* Cr₂MnCo [P4mm, tetragonal]: r²SCAN states at the Fermi level per eV per atom of its element (Cr 3d) 0.40, states at the Fermi level per eV per atom of its element (Mn 3d) 0.085, states at the Fermi level per eV per atom of its element (Co 3d) 0.41
* KFeInH6 [P312]: r²SCAN electrons per atom (filled shells, In 5p) 1.7, band centre from the valence band top (filled shells, In 5p) -3.94 eV, electrons per atom (filled shells, H 1s) 1.2, band centre from the valence band top (filled shells, H 1s) -3.72 eV